DFT results

Formula & Space group & System & Functional & Remark & Result \\
\hline
GeSi4C5 & P3m1 & on the lattice of SnSi4C5 & PBE0@PBE & - & computed direct band gap 4.508 eV \\
Ti3VC2N2 & Cm & -3.6% equibiaxial strain in (001) & PET-MAD-S 1.6 (machine-learned potential) & - & V/N 9.1 Å³ per atom \\
CoCuGe2 & Pmn21 & - & PBEsol & - & density of states within about 0.2 eV of the Fermi energy 0.464 states/eV per atom \\
Ni4SiGe3 & Pm & +1.5% uniaxial strain along [100], other dimensions held & PBE & - & density of states within about 0.2 eV of the Fermi energy 0.295 states/eV per atom; strain energy 2.080 meV/atom; applied uniaxial stress (σ > 0 for tension) 3.329 GPa \\
Au3InSn4 & P-3m1 & - & LAK & doubtful: it includes the strain energy of another functional's geometry & E_f 0.08 eV/atom \\
ZnSb2TiS6 & R3 & - & PBE & - & computed bandgap energy 0.80 eV \\
Ga3AlN2P2 & Cmm2 & +2.4% equibiaxial strain in (001) & PBE & - & V/N 16.4 Å³ per atom \\
Sr2TiSnO6 & I4/m & -0.75% strain applied along the [001] axis & LDA & - & electron effective mass 0.59 m₀ \\